Task: estimate the MACE-MPA-0 (machine-learned potential) result for RbK3Hg2O4 (No. 38).
Answer: VRH shear modulus G 15.00 GPa, aggregate Young's modulus Y (VRH) 38.65 GPa, highest Γ-point phonon frequency of the simulation cell 620.3 cm⁻¹, energy of mixing ΔE_mix (reference states: K2HgO2 and Rb2HgO2, both in space group I4/mmm) 5.558 meV/atom, isotropic Poisson ratio (VRH) 0.288 and polycrystalline longitudinal sound velocity 3.272 km s⁻¹

Q: What does MACE-MPA-0 (machine-learned potential) give for SnGe3O8 (No. 5)?
A: The incompressibility is 17 GPa.

Q: What does DFT-LDA give for the (1 1 0) surface of Co2GaAl (No. 123) (t_film = 10.1 Å)?
A: The work function is 5.13 eV.

Experiment gives bulk Al (Fm-3m) a band gap of 0 eV (a metal, no gap).
Task: estimate the WC result for the (10-10) surface of hcp aluminium (t_film = 14.8 Å).
Answer: calculated E_gap 0.00 eV